Simulation summary

tetragonal MgZr2Cu2 (P4/mbm, #127)
functional: r2SCAN meta-GGA
elastic modulus c11: 149 GPa
elastic modulus c12: 74.7 GPa
elastic modulus c13: 97.0 GPa
elastic modulus c33: 117 GPa
elastic modulus c44: 43.7 GPa
elastic modulus c66: 60.6 GPa

CoNi3As2 (Ibam)
functional: r2SCAN meta-GGA
calculated energy band gap: 0.00 eV